Simulation summary

At the HSE06 on r2SCAN geometries level, Ta-doped ZnO (P63mc, 2.08% of Zn sites substituted, 8.8×10²⁰ cm⁻³) (periodic dopant array, charge state q = 0, cell fixed to the undoped r2SCAN lattice, local symmetry 3m, no SOC) (remark: not checked against measurements; its carriers are neither clearly free nor bound; the conduction band edge is ill-defined) shows a change in energy on doping of the lowest level arising from the conduction band edge splitting of -0.996 eV, a Bloch spectral weight of the lowest-lying level of the split CB edge of 38 %, a shift with doping of the next-to-lowest level of the split conduction band minimum (CBM) of 0.524 eV and a spectral weight of the second-lowest level of the split conduction band edge of 57 %. According to HSE06 on r2SCAN geometries, germanium (space group Fd-3m) with a substitutional indium concentration of 1.4×10²¹ atoms/cm³ (3.12 at.%) (periodic arrangement of neutral dopant atoms, undoped bulk r2SCAN cell dimensions, without spin-orbit coupling, E$_{CBM}$ evaluated at L) (remark: not checked against measurements) has a change in energy on doping of the lowest level arising from the conduction band edge splitting of 0.033 eV, a Bloch spectral weight of the lowest-lying level of the split CB edge of 73 %, a shift with doping of the next-to-lowest level of the split conduction band minimum (CBM) of 0.365 eV and a spectral weight of the second-lowest level of the split conduction band edge of 18 %. At the r2SCAN level, hexagonal SiC (4H, P6₃mc) with 3.0×10²¹ Bi atoms/cm³ occupying 6.25% of the Si positions (uncharged dopants in a regular array, each on a quasi-cubic site next to 4 carbon atoms, r2SCAN lattice as before doping, 3m symmetry at the dopant, SOC ignored) (remark: not checked against measurements; another form is close in energy, and other methods may prefer it; its carriers are neither clearly free nor bound; the conduction band edge is ill-defined) shows a change in energy on doping of the lowest level arising from the conduction band edge splitting of -0.930 eV, a Bloch spectral weight of the lowest-lying level of the split CB edge of 12 %, a shift with doping of the next-to-lowest level of the split conduction band minimum (CBM) of -0.136 eV, a spectral weight of the second-lowest level of the split conduction band edge of 63 %, a 3rd-lowest CBM sublevel shift (doped minus undoped) of -0.014 eV and a spectral weight of the third-lowest level into which the conduction band edge splits of 14 %. At the TASK on r2SCAN+rVV10 geometries level, rhenium-doped 2H-MoSe$_{2}$ (P63/mmc) at a doping concentration of 2.0×10²¹ cm⁻³ (12.5% of Mo sites) (layered bulk, periodic dopants (q = 0), undoped r2SCAN+rVV10 cell, w/o SOC) (remark: not checked against measurements) shows a doping-induced energy shift of the lowest sublevel of the split minority-spin conduction band minimum of -0.214 eV, a share of the minority-spin CBM spectral weight carried by the lowest split level of 14 %, an energy shift on doping of the second-lowest component of the split conduction band minimum in the minority-spin channel of -0.054 eV and a spectral weight of the 2nd-lowest sublevel of the split CB edge for minority spin of 70 %. According to LAK on r2SCAN geometries, Si3Ge (P-4m2) with Bi on 6.25% of the Ge sites (7.5×10²⁰ cm⁻³) (ordered alloy, periodic array of neutral dopants, at the undoped r2SCAN lattice, no spin-orbit coupling) (remark: not checked against measurements) has a change in energy on doping of the lowest level arising from the conduction band edge splitting of -0.223 eV, a Bloch spectral weight of the lowest-lying level of the split CB edge of 85 %, a shift with doping of the next-to-lowest level of the split conduction band minimum (CBM) of 0.244 eV and a spectral weight of the second-lowest level of the split conduction band edge of 11 %. According to LAK on r2SCAN geometries, Si$_{3}$Ge (P-4m2) at a substitutional Te doping level of 1.5×10²¹/cm³ (12.5% of Ge positions) (chemically ordered alloy, periodic neutral impurities, r2SCAN lattice of the undoped host, spin-orbit coupling neglected) (remark: not checked against measurements) has a change in energy on doping of the lowest level arising from the conduction band edge splitting of -0.575 eV, a Bloch spectral weight of the lowest-lying level of the split CB edge of 76 %, a shift with doping of the next-to-lowest level of the split conduction band minimum (CBM) of 0.225 eV and a spectral weight of the second-lowest level of the split conduction band edge of 19 %. According to LAK on r2SCAN geometries, 0.463 at.% Te-substituted Ge (Fd-3m, impurity density 2.0×10²⁰ cm⁻³) (periodic arrangement of neutral dopant atoms, undoped bulk r2SCAN cell dimensions, without spin-orbit coupling, E$_{CBM}$ evaluated at L) (remark: not checked against measurements; its carriers are neither clearly free nor bound) has a lowest majority-spin CBM sublevel shift (doped minus undoped) of -0.298 eV, a percentage spectral weight in the lowest-lying majority-spin level of the split conduction band bottom of 15 %, a dopant-induced energy shift of the second-lowest level arising from conduction-band-edge splitting in the majority-spin channel of -0.026 eV, a spectral weight of the second-lowest level into which the conduction band edge splits (majority spin) of 75 %, a shift on doping of the third-lowest level into which the conduction band edge splits (majority spin) of 0.257 eV and a spectral weight of the third-lowest level into which the conduction band edge splits (majority spin) of 9 %. According to LAK on r2SCAN geometries, hexagonal SiC (4H, P6₃mc) with 3.0×10²¹ Ge atoms/cm³ occupying 6.25% of the Si positions (neutral dopant in a periodic supercell, hexagonal site with 4 C neighbors, undoped r2SCAN lattice parameters, 3m site symmetry, without SOC) (remark: not checked against measurements; another form is close in energy, and other methods may prefer it) has a change in energy on doping of the lowest level arising from the conduction band edge splitting of -0.006 eV, a Bloch spectral weight of the lowest-lying level of the split CB edge of 27 %, a shift with doping of the next-to-lowest level of the split conduction band minimum (CBM) of 0.060 eV, a spectral weight of the second-lowest level of the split conduction band edge of 58 %, a 3rd-lowest CBM sublevel shift (doped minus undoped) of 0.234 eV and a spectral weight of the third-lowest level into which the conduction band edge splits of 13 %. At the r2SCAN level, InAs (F-43m) with C on 3.7% of the In sites (6.6×10²⁰ cm⁻³) (periodic array of neutral dopants, at the undoped r2SCAN+rVV10 lattice, no spin-orbit coupling) (remark: not checked against measurements; its carriers are neither clearly free nor bound; the conduction band edge is ill-defined) shows a change in energy on doping of the lowest level arising from the conduction band edge splitting of -0.676 eV, a Bloch spectral weight of the lowest-lying level of the split CB edge of 51 %, a shift with doping of the next-to-lowest level of the split conduction band minimum (CBM) of 0.532 eV and a spectral weight of the second-lowest level of the split conduction band edge of 45 %. According to HSE06 on r2SCAN geometries, the F-43m InAs host with silicon incorporated at 3.7% of the indium lattice positions (6.6×10²⁰ cm⁻³) (neutral dopant repeated periodically, cell clamped at the dopant-free r2SCAN+rVV10 lattice, SO coupling ignored) (remark: not checked against measurements) has a change in energy on doping of the lowest level arising from the conduction band edge splitting of -0.216 eV, a Bloch spectral weight of the lowest-lying level of the split CB edge of 90 %, a shift with doping of the next-to-lowest level of the split conduction band minimum (CBM) of 0.859 eV and a spectral weight of the second-lowest level of the split conduction band edge of 8 %. At the TASK on r2SCAN geometries level, hexagonal SiC (4H, P6₃mc) with 1.3×10²¹ Te atoms/cm³ occupying 2.78% of the Si positions (ordered neutral k-site dopants, 4 C neighbors, undoped-host lattice (r2SCAN), site sym. m, w/o SOC) (remark: not checked against measurements; another form is close in energy, and other methods may prefer it; the conduction band edge is ill-defined) shows a change in energy on doping of the lowest level arising from the conduction band edge splitting of -1.008 eV, a Bloch spectral weight of the lowest-lying level of the split CB edge of 35 %, a shift with doping of the next-to-lowest level of the split conduction band minimum (CBM) of 0.239 eV and a spectral weight of the second-lowest level of the split conduction band edge of 53 %. According to LAK on r2SCAN geometries, 3C-SiC (F-43m) with Bi on 3.12% of the C sites (1.5×10²¹ cm⁻³) (periodic array of neutral dopants, at the undoped r2SCAN lattice, no spin-orbit coupling) (remark: not checked against measurements) has a change in energy on doping of the lowest level arising from the conduction band edge splitting of -0.821 eV, a Bloch spectral weight of the lowest-lying level of the split CB edge of 31 %, a shift with doping of the next-to-lowest level of the split conduction band minimum (CBM) of 0.107 eV and a spectral weight of the second-lowest level of the split conduction band edge of 65 %.